First-principles data

Mn1 O6 Ta1 W1 (space group P4₂nm, No. 102) / r²SCAN+U and HSE06 / ω_LO,max 863 cm-1
Fe1 O6 Sn2 Zn1 (space group P1, No. 1) / r²SCAN+U and HSE06 / ω_LO,max 671 cm-1
Ca1 Mg2 S3 (space group P3̄m1, No. 164) / r2SCAN / ω_LO,max 387 cm-1
Na1 O4 Sm1 Ti1 (space group P4/nmm, No. 129) / r2SCAN / ω_LO,max 908 cm-1
Dy2 O4 Sr1 (space group Pnma, No. 62) / r2SCAN / ω_LO,max 625 cm-1
Ba1 F8 O2 V2 (space group P1̄, No. 2) / r²SCAN and r²SCAN+rVV10 / ω_LO,max 1122 cm-1
Bi2 Cl1 In1 S4 (space group C2/m, No. 12) / r²SCAN and r²SCAN+rVV10 / ω_LO,max 295 cm-1
Al1 N1 O1 Sr1 (space group Pca2₁, No. 29) / r2SCAN / ω_LO,max 851 cm-1
Bi1 Ir1 O6 Sr2 (space group R3̄, No. 148) / PBEsol+U / ω_LO,max 547 cm-1
N3 W1 Y1 (space group C2/c, No. 15) / r2SCAN / ω_LO,max 1048 cm-1
Mg1 O10 V4 (space group P1̄, No. 2) / r²SCAN+U and HSE06 / ω_LO,max 1047 cm-1
Ir1 O12 Sc6 (space group R3̄, No. 148) / r²SCAN and HSE06 / ω_LO,max 770 cm-1